Computed values

## NbMoN2 (Pmma), neutral N interstitial, 32-atom cell
r²SCAN+SOC results
N(E) within ~0.4 eV of EF: 0.373 states/eV per atom

## AgAlS2 (P3m1)
HSE12 results
calculated widest band gap in the vicinity of the Fermi level: 3.199 eV
calculated HOMO-LUMO energy gap ΔEHL: 3.199 eV
experiment: AgAlS2 (chalcopyrite, I-42d): band gap 3.13 eV

## monoclinic ordered Cd0.25Zn0.75S (010) surface (Cm), 7.7 Å thick layer
r²SCAN results
specific surface energy: 0.44 J m-2

## monoclinic cobalt diselenide (C2/m)
MACE-MPA-0 (machine-learned potential) results
formation energy per atom: -0.30 eV/atom
experiment: CoSe2 (Pa-3): formation enthalpy -92.5 kJ/mol (298.15 K, from cell measurements at 343 to 431 K, electrochemical cell)

## trigonal HfTaCN (11-20) surface (P3m1), 9.3 Å thick layer
r²SCAN results
WF: 3.92 eV

## tetragonal Zr2RuPd (P4/mmm)
PET-OMat-S (machine-learned potential) results
softest optical mode frequency at q = 0 (negative if unstable): 92.43 cm-1

## tetragonal CrCuAl (001) surface (P4/nmm), 8.4 Å thick layer
r²SCAN+rVV10 results
N(E) within ~0.2 eV of EF: 0.545 states/eV per atom

## monoclinic hafnium(IV) oxide (110) surface (C2/m), 8.9 Å thick layer
HSE06 results
electron affinity: 1.99 eV
experiment: HfO2 (phase not stated): electron affinity 2.7 eV

## Ti2WAl (P4/mmm), (110) surface, 11.4 Å film
r²SCAN+rVV10 results
N(E) within ~0.2 eV of EF: 0.852 states/eV per atom

## Nb4SbSe8 (F-43m)
PET-MAD-S 1.6 (machine-learned potential) results
elastic tensor component C11: 65.12 GPa
elastic tensor component C12: 47.54 GPa
elastic tensor component C44: -89.79 GPa

## monoclinic ScSbO4 (P21/c)
PBEsol results
electron effective mass m*: 0.46 m_0

## tetragonal NaLi2AgI4 (I-42m)
HSE06 results
calculated band gap Eg: 4.27 eV